Formula	Symmetry	System	Functional	Result
Si: the Si(001) surface with 1 Cl, 1 Ge and 3 Si added, structure c5bc70	-	-	PBEsol	energy from the start -1.55 eV
TlCuAl2Te4	No. 119	-	HSE06+D3	computed band gap 1.26 eV
CaAlTeI3	No. 11	(001) face	r2SCAN+rVV10	surface energy 0.12 J/m²
Be2ZrTe4	No. 166	-	r2SCAN+rVV10	volume 26.1 Å³ per atom